DFT results

Crystal & Case & Functional & Remark & Result \\
\hline
otherwise H-covered Si(110) & reaction Cl* + H* → HCl(g) (recombinative desorption) at two bonded surface atoms (Ge-Cl and Ge-H), 1.25 nm² cell & transition-state theory on HSE06-D3(BJ)//r2SCAN+rVV10 & r2SCAN+rVV10 missed its lab check on barriers; the products lie above the transition state & log10 of the rate constant in s⁻¹ at 400 °C -1.7; log10 of the rate constant in s⁻¹ at 600 °C 1.8; log10 of the rate constant in s⁻¹ at 800 °C 3.9; log10 of the rate constant in s⁻¹ at 1000 °C 5.4 \\
α-cristobalite SiO2(101) with 4.9 single silanols per nm² & reaction O-SiH2(NEt2)* → O-SiH3* + EtN=CHMe (β-hydride elimination; following O-H* + SiH2(NEt2)2 → O-SiH2(NEt2)* + HNEt2; the grafted Si is bonded to one O of the surface), 1.63 nm² cell & transition-state theory on HSE06-D3(BJ)//r2SCAN+rVV10 & not checked against measurements; a lower path may exist & log10 of the rate constant in s⁻¹ at 100 °C -23.5; log10 of the rate constant in s⁻¹ at 200 °C -15.9; log10 of the rate constant in s⁻¹ at 300 °C -10.9; log10 of the rate constant in s⁻¹ at 400 °C -7.4 \\
bare Ge(100), with buckled dimers (p(2×2)) & reaction MoO2Cl* → MoO2* + Cl* (further dissociation; following MoO2Cl2 → MoO2Cl* + Cl*; the grafted Mo is bonded to three Ge of the surface), 1.28 nm² cell & transition-state theory on HSE06-D3(BJ)//r2SCAN+rVV10 & not checked against measurements; a lower path may exist & log10 of the rate constant in s⁻¹ at 100 °C -3.6; log10 of the rate constant in s⁻¹ at 200 °C -0.3; log10 of the rate constant in s⁻¹ at 300 °C 1.9; log10 of the rate constant in s⁻¹ at 400 °C 3.4 \\
otherwise clean Si(001)-2x1 strained in plane by +1.5% & reaction H* + H* → H2(g) (recombinative desorption) at neighbouring atoms of two dimers in one row (Si-H and Si-H), lateral cell area of 2.44 nm² & transition-state theory on HSE06-D3(BJ)//r2SCAN+rVV10 & r2SCAN+rVV10 missed its lab check on barriers; a bare dimer is flat rather than buckled in some state; on this stretched face a flat dimer may be lower & log10 of the rate constant in s⁻¹ at 400 °C -2.5; log10 of the rate constant in s⁻¹ at 600 °C 1.3; log10 of the rate constant in s⁻¹ at 800 °C 3.7; log10 of the rate constant in s⁻¹ at 1000 °C 5.3 \\
amorphous Si3N4 with 4.3 NH2 and 4.3 NH per nm² & etch step (*N)3SiF + HF(g) + NH3(g) → (*N)2SiF2 + *NH + NH3(g) (HF breaking the Si-N back bond, with NH3 as the proton's relay), at the Si that starts bonded to F at 1.60, N at 1.73, N at 1.76 and N at 1.78 Å, whose 1.73 Å bond breaks, 1.16 nm² cell & transition-state theory on HSE06-D3(BJ)//r2SCAN+rVV10 & r2SCAN+rVV10 missed its lab check on barriers; a higher saddle may lie on the way; its edge-sharing tetrahedra may be unusually reactive; one patch of a glass that a learned potential made; one site of one small amorphous model; other bonds change too; the surface is metastable, as it has a lower form & common logarithm of the rate coefficient in s⁻¹ for crossing the barrier from the adsorbed state at 25 °C -11.2; common logarithm of the rate coefficient in s⁻¹ for crossing the barrier from the adsorbed state at 250 °C -1.2; common logarithm of the rate coefficient in s⁻¹ for crossing the barrier from the adsorbed state at 600 °C 4.1 \\
hydroxylated m-HfO2(001), OH_br density = 7.6 nm⁻² (br = bridging) & reaction O-H* + (O)2HfCl2* → (O)3HfCl* + HCl (later ligand exchange; following O-H* + HfCl4 → O-HfCl3* + HCl and then O-H* + O-HfCl3* → (O)2HfCl2* + HCl; the grafted Hf is bonded to three O of the surface; one surface proton has also moved), lateral cell area of 1.06 nm² & transition-state theory on ωB97M-V//r2SCAN+rVV10 & r2SCAN+rVV10 missed its lab check on barriers; may be largely strain; the products lie above the transition state; the saddle may be that of another motion & log10 of the rate constant in s⁻¹ at 100 °C -6.7; log10 of the rate constant in s⁻¹ at 200 °C -2.3; log10 of the rate constant in s⁻¹ at 300 °C 0.6; log10 of the rate constant in s⁻¹ at 400 °C 2.6 \\
adsorbate-free Ru(0001) & reaction C5H5* → C5H4* + H* (ligand's decomposition on a metal; following CpH → C5H5* + H), lateral cell area of 1.01 nm² & transition-state theory on RPBE//r2SCAN+rVV10 & - & log10 of the rate constant in s⁻¹ at 100 °C 2.0; log10 of the rate constant in s⁻¹ at 200 °C 4.3; log10 of the rate constant in s⁻¹ at 300 °C 5.9; log10 of the rate constant in s⁻¹ at 400 °C 6.9 \\
adsorbate-free Ir(111) & reaction Cl* + SiMe3* → SiMe3Cl (ligand's removal by a reducing agent's fragment; following SiMe3Cl → SiMe3* + Cl*; the grafted Si is bonded to one Ir of the surface), lateral cell area of 1.02 nm² & transition-state theory on rev-vdW-DF2//r2SCAN+rVV10 & not checked against measurements & log10 of the rate constant in s⁻¹ at 100 °C -6.0; log10 of the rate constant in s⁻¹ at 200 °C -2.1; log10 of the rate constant in s⁻¹ at 300 °C 0.5; log10 of the rate constant in s⁻¹ at 400 °C 2.3 \\
hydroxylated wurtzite ZnO(0001) (5.6 bridging OH nm⁻²) & reaction O-ZnEt* + O3 → O-Zn(OOOEt)* (oxidant's insertion; following O-H* + ZnEt2 → O-ZnEt* + C2H6; the grafted Zn is bonded to one O and one OH of the surface), lateral cell area of 1.08 nm² & transition-state theory on rev-vdW-DF2//r2SCAN+rVV10 & not checked against measurements; an electron probably moves on adsorption; its electronic state is in doubt; one determinant describes ozone poorly; the polar slab has an unscreened field; the surface has already gained unpaired spins & log10 of the rate coefficient in s⁻¹ for crossing the barrier out of the adsorbed state at 100 °C 8.4; log10 of the rate coefficient in s⁻¹ for crossing the barrier out of the adsorbed state at 200 °C 9.5; log10 of the rate coefficient in s⁻¹ for crossing the barrier out of the adsorbed state at 300 °C 10.3; log10 of the rate coefficient in s⁻¹ for crossing the barrier out of the adsorbed state at 400 °C 10.8 \\